Computed values

HSE06 + one-dimensional multiphonon theory gives the N–Ta complex (N_O–Ta_Hf) in monoclinic HfO2 (on the O site with 4 Hf neighbours at a mean 2.20 Å, net spin 1 μB at charge -1 and 2 μB at charge -2) (remark: the pair isn't bound at some charges; such values missed their lab check badly, and real capture can be far faster) a σn (direct multiphonon, 300 K, q = -1) of 4.6e-19 cm², a σn (direct multiphonon, 150 K, q = -1) of 5.5e-20 cm², a σn (direct multiphonon, 450 K, q = -1) of 1.5e-18 cm², an electron capture coefficient Cn at 300 K by direct multiphonon capture, initial charge state -1 of 4.3e-12 cm³/s and a thermal activation energy of σn near 300 K, electron capture at q = -1 of 0.08 eV.

HSE06 + one-dimensional multiphonon theory gives Mg on Si's site in 3C-SiC (F-43m) (net spin 3 μB at charge +1 and 2 μB at charge 0) (remark: from an extrapolated curve; other routes probably dominate; such values missed their lab check badly, and real capture can be far faster) a σn (direct multiphonon, 300 K, q = +1) of 6.3e-23 cm², a σn (direct multiphonon, 150 K, q = +1) of 5.1e-23 cm², a σn (direct multiphonon, 450 K, q = +1) of 1.6e-22 cm², an electron capture coefficient Cn at 300 K by direct multiphonon capture, initial charge state +1 of 1.3e-15 cm³/s and a thermal activation energy of σn near 300 K, electron capture at q = +1 of 0.04 eV.

r²SCAN + one-dimensional multiphonon theory with HSE06 coupling gives substitutional C on the O site in baddeleyite (ZrO2) (on the O site with 3 Zr neighbours at a mean 2.09 Å, net spin 0 μB at charge +6 and 1 μB at charge +5) (remark: it has rearranged away from the named sites; one charge is never the lowest (negative U); an unsure charge correction; from an extrapolated curve; other routes probably dominate; near or past the s-wave limit, so it only shows fast capture; such values missed their lab check badly, and real capture can be far faster) a σn (direct multiphonon, 300 K, q = +6) of 3.3e-13 cm².

r²SCAN + one-dimensional multiphonon theory with HSE06 coupling gives substitutional Os on the Al site in AlN (net spin 1 μB at charge +2 and 0 μB at charge +1) (remark: the carrier changes its orbital on the way; from an extrapolated curve; such values missed their lab check badly, and real capture can be far faster) a direct MPE hole capture cross section at 300 K (initial charge +1) of 1.4e-21 cm².